{"compound": "diamond cubic Si", "space_group": "Fd-3m", "system": "Se on Si's site next to interstitial Cl, net spin 0 μB at charge +1 and 1 μB at charge 0", "method": "DD-r²SCAN", "remark": "it has rearranged away from the named sites; such values missed their lab check", "vertical transition energy for radiative electron capture, initial charge state +1 [eV]": 0.11, "vertical electron photoionization energy of the defect in charge state 0 [eV]": 0.15, "vertical transition energy for radiative hole capture, initial charge state 0 [eV]": 1.00, "vertical valence-band-to-defect transition energy, initial charge +1 [eV]": 1.04}
{"compound": "HZO", "space_group": "Pc, No. 7", "system": "O self-interstitial, net spin moment: 1 μB for charge -1, 0 μB for charge -2", "method": "HISS", "remark": "one charge is never the lowest (negative U); such values missed their lab check", "vertical transition energy for radiative electron capture, initial charge state -1 [eV]": 2.24, "vertical electron photoionization energy of the defect in charge state -2 [eV]": 5.94}
{"compound": "β-Ga2O3", "space_group": "C2/m", "system": "Bi on Ga's site, on the Ga site with 6 O neighbours at a mean 2.00 Å, net spin 1 μB at charge +1 and 0 μB at charge 0", "method": "HISS", "remark": "such values missed their lab check", "vertical transition energy for radiative electron capture, initial charge state +1 [eV]": 1.59, "vertical electron photoionization energy of the defect in charge state 0 [eV]": 3.82}
{"compound": "4H-SiC", "space_group": "P63mc", "system": "Mg on Si's site next to Si on C's site, on the hexagonal site of Si and the quasi-cubic site of C, net spin 1 μB at charge +1 and 0 μB at charge 0, in a metastable form at charge 0", "method": "r2SCAN", "remark": "it has rearranged away from the named sites; one charge is never the lowest (negative U); such energies were too low in their lab check", "vertical transition energy for radiative electron capture, initial charge state +1 [eV]": 1.50, "vertical electron photoionization energy of the defect in charge state 0 [eV]": 2.49, "vertical transition energy for radiative hole capture, initial charge state 0 [eV]": 0.11, "vertical valence-band-to-defect transition energy, initial charge +1 [eV]": 1.11}